DFT results

Compound  Case  Functional  Remark  E_B(Y 3d5/2) (adsorbate-free surface E_vac = 0, calibrated to one experimental line) [eV]
hydroxylated bixbyite Y2O3(111), with 3.1 bridging OH per nm²  surface Y atom (bonded to 5 O, and to O of the adsorbate; 1.3 Å below the adsorbate-free surface's top heavy atom) beside the adsorbed product of the step OH* + CF3COOH → O2CCF3* + H2O, coverage 0.52 per nm²  PBEsol ΔSCF on r2SCAN+rVV10 geometries  its lab check passed, but had no case like this; its calibration, in a metal, may not carry over; the product may have lower forms; less sure for a transition metal in a compound  160.04